Calculated properties

## Au-for-Ta substitution in amorphous Ta50C25N25, mean of the per-site values
PBEsol on r2SCAN geometries results
remark: not checked against measurements; a learned potential made the glass; some hops don't start from their lowest state; only 2 sites gave a value; sites were chosen for an easy hop of the host's atom
hopping barrier to a neighbouring vacant Ta site: 0.05 eV

## amorphous InGaZnO4 of low density (5.24 g/cm³), In atom (bonded to 5 O at 2.07 to 2.18 Å), defect-free, quenched sample 6
LAK on r2SCAN geometries results
remark: such values missed their lab check, which had only other elements; a learned potential made the glass
QCC C_Q for In-115: 264 MHz

## HfRhSn (P-62c, No. 190), geometry optimized at the r²SCAN level
r2SCAN + Boltzmann transport with a constant mean free path results
remark: this method missed its lab check; so anisotropic that a polycrystal's value can lie far from the mean
apparent charge-carrier density from the modulus of the mean Hall constant at 295 K: 0.466 ×10²² cm⁻³
μ_H(295 K) per nm of mean free path: 3.68 cm² V⁻¹ s⁻¹

## monoclinic HfO2 (P21/c), interstitial N next to interstitial N, charge -1, spin 1/2, about Ci symmetry, nucleus: Hf with 7 O at 2.04 to 2.28 Å and 1 N at 2.43 Å, 2.43 Å from the atom with the most spin, mean of 2 alike
DD-PBE0 on HSE06 geometries results
remark: hardly checked against measurements for such a metal; the orbital term is left out, and may be large; the isotropic part lacks core polarization
Hf-177 isotropic HFCC: 23.4 MHz
axial part (A∥ − A_iso)/2 of the ¹⁷⁷Hf hyperfine tensor: 2.86 MHz

## gaseous ZnEt(CF3), name: ethyl(trifluoromethyl)zinc
binary-encounter-Bethe (BEB) theory on Hartree-Fock orbitals with an ωB97M-V threshold results
remark: not checked against measurements
total electron ionization (EI) cross-section maximum: 12.0 Å²
electron energy E_max at peak ionization cross section: 98 eV

## β-Ga2O3 (C2/m), interstitial C, charge +3, spin 1/2, about Cs symmetry, nucleus: O with 1 C at 1.35 Å and 1 Ga at 1.96 Å, 1.35 Å from the atom with the most spin
r2SCAN on HSE06 geometries results
remark: this charge is never the stable one; in a test radical the isotropic part was over 25% off the all-electron value
¹⁷O A_iso: -58.5 MHz
A_dip(¹⁷O) (A∥ = A_iso + 2A_dip): -11.3 MHz

## gas-phase dissociation SiMe2(OH)2⁺ → SiMe2(OH)⁺ + OH
ωB97M-V//ωB97X-D3(BJ) results
remark: not checked against measurements
D(0 K): 2.25 eV

## hydrogen-passivated Si(100)-2×1 surface with one hydrogen atom on each dimer atom, etch step (*Si)2(*SiH)SiF + HF(g) → (*Si)(*SiH)SiF2 + *SiH (HF breaking the Si-Si back bond; biaxially strained by +2%), in-plane cell area of 1.23 nm²
RPBE//r2SCAN+rVV10 results
remark: not checked against measurements
pre-reaction adsorption energy (negative = favorable): -0.09 eV
energy of reaction (infinitely separated reactants to product): -0.43 eV

## 4H-carborundum (P63mc, No. 186), P_C, at the 2a Wyckoff position, CN = 4 (Si), d_avg = 1.89 Å, growth conditions most favourable for incorporation, Δμ(P) = -0.11 eV, Δμ(C) = -0.34 eV, zero = pure element
r2SCAN with HSE06 band edges + a hydrogenic model with r2SCAN's band mass results
remark: not converged with the cell's size; not checked against measurements
defect formation energy at the valence band maximum (q = 0): 3.06 eV

## gas-phase oxidative addition Pt(CH3)2(cod) + HCl → PtH(CH3)2(cod)Cl, cod: 1,5-cyclooctadiene
ωB97X-D3(BJ) results
remark: a species has a lower, rearranged form; the path may end in a higher isomer of the product
Hirshfeld atomic charge q(Pt) in the product: 0.47 e

## beta-trisilicon tetranitride, V_N, 3-coordinate N site, mean N–Si bond length 1.73 Å, spin-only moments 1 μB (charge +2) and 0 μB (charge +1)
r2SCAN meta-GGA results
remark: one charge is never the lowest (negative U); one charge would lose its carrier to a band; from an extrapolated curve; such values missed their lab check
reorganisation energy λ for q = +2, starting at the q = +1 equilibrium geometry: 1.18 eV
Huang–Rhys factor S for relaxation in charge state +2 from the geometry of charge state +1: 32

## gaseous PtMe2, name: dimethylplatinum
ωB97M-V//ωB97X-D3(BJ) results
Pt 5d contribution to the orbital occupied by the extra electron at the optimized anion geometry: 50 %
C 2p contribution to the orbital occupied by the extra electron at the optimized anion geometry: 38 %
C 2s contribution to the orbital occupied by the extra electron at the optimized anion geometry: 4 %
rms radius of the added electron's orbital at the anion equilibrium geometry: 1.8 Å

## methylated amorphous SiO2 with 2.8 Si-CH3/nm² and 1.4 OH/nm² (model of SiOCH), reaction Ru(PhEt)(Et-chd) → Ru(PhEt)* + Et-chd (Ru(PhEt)(Et-chd) = (1-ethyl-1,4-cyclohexadiene)(ethylbenzene)ruthenium), 1.45 nm² slab cell, gas phase at 10 Pa
transition-state theory on r2SCAN+rVV10 results
remark: this method missed its lab check on sticking probabilities; a lower path may exist; an upper limit; from a constrained structure, not a true saddle; one patch of a glass that a learned potential made; the slab may have a lower form; with estimated vibrations
Arrhenius activation energy E_a with the adsorbed state as initial state, T = 250 °C: 1.83 eV
log10 of the forward prefactor in s⁻¹ at 250 °C, with the adsorbed state as the initial state: 12.0
log10 of the surface reaction rate constant relative to the adsorbed state, k in s⁻¹, T = 250 °C: -5.7
log10 of the probability of reaction per gas-surface collision at 250 °C: -16.5

## amorphous In-Ga-Zn oxide (In:Ga:Zn = 4:2:3), O atom (of a hydroxyl; neighbours In at 2.11 Å (which has 6 O), Zn at 2.17 Å (5 O), In at 2.27 Å (6 O); H at 1.003 Å; 1.0 Å from the defect) at interstitial H (charge -1; as a hydroxyl; nearest metals In at 2.6 Å, In at 2.8 Å, Zn at 2.8 Å, In at 2.9 Å and Zn at 3.0 Å)
r2SCAN ΔSCF results
remark: a learned potential made the glass; it may ionize in a larger cell; metals trap two of the electrons, and in HSE06 such forms are almost never as stable as charge +1; without the cell's charged background, about 0.2 eV higher per unit of positive charge
core-electron binding energy shift ΔCEBE of O 1s from the O mean in the defect-free film: 0.53 eV

## fluorinated α-Al2O3(0001), with 10.2 F per nm², reaction Al(OCH3)* + F* + Si(CH3)3(OCH3)(g) → Al(OCH3)2* + SiF(CH3)3(g) at a top Al atom (originally bonded to 3 F and 3 O), in a rebuilt form of the surface, 1.37 nm² cell
r2SCAN+rVV10 results
remark: not checked against measurements; the starting site has a lower form; the surface has many rebuilt forms, and lower ones may exist
ΔE_rxn for the ligand-uptake step: -0.68 eV

## wurtzite gallium mononitride, Hg_Ga, total spin moment of 1 μB in the 0 charge state and 0 μB in the -1 charge state
HSE06 + one-dimensional multiphonon theory results
remark: from an extrapolated curve; near or past the s-wave limit, so it only shows fast capture; such values missed their lab check badly, and real capture can be far faster
direct multiphonon hole capture cross-section at 300 K, charge state -1: 8.9e-14 cm²
direct multiphonon hole capture cross-section at 150 K, charge state -1: 1.3e-13 cm²
direct multiphonon hole capture cross-section at 450 K, charge state -1: 8.3e-14 cm²
hole trapping coefficient at 300 K via direct multiphonon emission, trap charge state -1 prior to capture: 8.9e-07 cm³/s
thermal activation energy of σ_p near 300 K, hole capture by the defect in charge state -1: -0.01 eV